Computed values

Nᵢ–As_Si in 4H-CSi (4H polytype, 0 charge state, Si site with 4 C neighbors at 1.89–1.90 Å) was studied in r2SCAN (remark: such values missed their lab check), where its initial-state C 1s binding-energy shift from the perfect crystal (one atom 1.1 Å from the defect's centre) equals 0.83 eV, its initial-state C 1s binding-energy shift from the perfect crystal (one atom 2.1 Å from the defect's centre) equals 0.78 eV, its initial-state Si 2p binding-energy shift from the perfect crystal (one atom 2.3 Å from the defect's centre, the lower in value of 2 sorts there) equals -0.03 eV, its initial-state Si 2p binding-energy shift from the perfect crystal (one atom 2.3 Å from the defect's centre, the higher in value of 2 sorts there) equals 0.15 eV, its initial-state Si 2p binding-energy shift from the perfect crystal (one atom 2.5 Å from the defect's centre) equals -0.57 eV and its initial-state C 1s binding-energy shift from the perfect crystal (one atom 2.6 Å from the defect's centre) equals 0.90 eV.